Within r²SCAN+rVV10, orthorhombic AgInSeS (I212121) is found to have a magnetic moment of 0.0 μB per atom.
Within HSE06, cubic AcAlO3 (actinium aluminum oxide) (Pm-3m) is found to have a magnetic moment of 0.0 μB per atom.
The (110) surface of TmHfN2 (P4/mmm) was studied in r2SCAN, where its work function equals 1.7 eV.
Within r²SCANh, tetragonal Ga16Al15BAs32 (I-42m) is found to have a calculated band gap of 2.0 eV.